Calculated properties

r2SCAN on HSE06 geometries predicts that an In–Cu defect pair (In_Hf–Cu_i) in monoclinic HfO2 [P21/c] (charge +1, spin 1/2, about C1 symmetry, nucleus: Hf with 7 O at 2.05 to 2.22 Å and 1 Cu at 2.58 Å, 2.58 Å from the atom with the most spin) (remark: hardly checked against measurements for such a metal; the isotropic part lacks core polarization) has an isotropic ¹⁷⁷Hf hyperfine coupling a of -5.68 MHz and an axial ¹⁷⁷Hf hyperfine coupling b (A∥ = a + 2b) of -0.30 MHz. PBEsol on HSE06 geometries gives a Si–Ti defect pair (Si_Hf–Ti_Hf) in zircon-type HfSiO4 (charge +1, spin 1/2, about C1 symmetry, nucleus: Hf with 8 O at 2.07 to 2.48 Å, 2.16 Å from the atom with the most spin) (remark: the isotropic part lacks core polarization) an isotropic ¹⁷⁷Hf hyperfine coupling a of -11.3 MHz and an axial ¹⁷⁷Hf hyperfine coupling b (A∥ = a + 2b) of -0.27 MHz. r2SCAN on HSE06 geometries gives a Hf–vacancy defect pair (Hf_Al–V_Al) in α-Al2O3 (charge -1, spin 1/2, about C1 symmetry, nucleus: Hf with 6 O at 1.89 to 2.23 Å, part of the defect, 7.06 Å from the atom with the most spin) (remark: the isotropic part lacks core polarization) an isotropic ¹⁷⁷Hf hyperfine coupling a of -0.16 MHz and an axial ¹⁷⁷Hf hyperfine coupling b (A∥ = a + 2b) of 0.07 MHz. HSE06 predicts that a Hf–vacancy defect pair (Hf_La–V_O) in A-type La2O3 (charge 0, spin 1/2, on the O site with 4 La at a mean 2.39 Å, about Cs symmetry, nucleus: Hf with 4 O at 2.04 to 2.19 Å, part of the defect, 3.49 Å from the atom with the most spin) (remark: hardly checked against measurements for such a metal; this charge is never the stable one; the isotropic part lacks core polarization) has an isotropic ¹⁷⁷Hf hyperfine coupling a of -111 MHz and an axial ¹⁷⁷Hf hyperfine coupling b (A∥ = a + 2b) of 2.69 MHz. PBEsol on HSE06 geometries gives a La–Y defect pair (La_Hf–Y_Zr) in HfZrO4 [Pc] (polar orthorhombic phase, Hf and Zr in alternate (001) planes, charge -1, spin 1/2, about C1 symmetry, nucleus: Hf with 7 O at 2.02 to 2.22 Å, 2.2 Å from the atom with the most spin) (remark: this charge is never the stable one; the defect's images may have set the spin's place; the isotropic part lacks core polarization) an isotropic ¹⁷⁷Hf hyperfine coupling a of -17.5 MHz and an axial ¹⁷⁷Hf hyperfine coupling b (A∥ = a + 2b) of -0.40 MHz. PBEsol on HSE06 geometries predicts that Be on Ga's site next to Hf on Ga's site in beta-Ga2O3 [C2/m] (charge +1, spin 1/2, on the Ga site with 4 O at a mean 1.84 Å and the Ga site with 6 O at a mean 2.00 Å, about C1 symmetry, nucleus: Hf with 6 O at 2.02 to 2.13 Å, part of the defect, 4.68 Å from the atom with the most spin) (remark: the isotropic part lacks core polarization) has an isotropic ¹⁷⁷Hf hyperfine coupling a of 0.04 MHz and an axial ¹⁷⁷Hf hyperfine coupling b (A∥ = a + 2b) of 0.03 MHz. PBEsol on HSE06 geometries predicts that a Hf substitutional on Ge in α-quartz GeO2 (charge +1, spin 1/2, about C1 symmetry, nucleus: Hf with 4 O at 1.90 to 2.11 Å, part of the defect, 2.11 Å from the atom with the most spin) (remark: the isotropic part lacks core polarization) has an isotropic ¹⁷⁷Hf hyperfine coupling a of -21.7 MHz and an axial ¹⁷⁷Hf hyperfine coupling b (A∥ = a + 2b) of -0.32 MHz. DD-PBE0 on HSE06 geometries predicts that a Hf–O defect pair (Hf_Y–O_i) in cubic Y2O3 [Ia-3] (charge 0, spin 1/2, on the Y site with 6 O at a mean 2.28 Å, about C1 symmetry, nucleus: Hf with 7 O at 2.11 to 2.23 Å, part of the defect, 2.11 Å from the atom with the most spin) (remark: this charge is never the stable one; the isotropic part lacks core polarization) has an isotropic ¹⁷⁷Hf hyperfine coupling a of -26.3 MHz and an axial ¹⁷⁷Hf hyperfine coupling b (A∥ = a + 2b) of -0.83 MHz. HSE06 predicts that Ga on Al's site next to Hf on Al's site in wurtzite AlN [P63mc] (charge 0, spin 1/2, about C1 symmetry, nucleus: Hf with 5 N at 2.02 to 2.94 Å, part of the defect and with the most spin) (remark: hardly checked against measurements for such a metal; the orbital term is left out, and may be large; the isotropic part lacks core polarization) has an isotropic ¹⁷⁷Hf hyperfine coupling a of 127 MHz and an axial ¹⁷⁷Hf hyperfine coupling b (A∥ = a + 2b) of 25.3 MHz.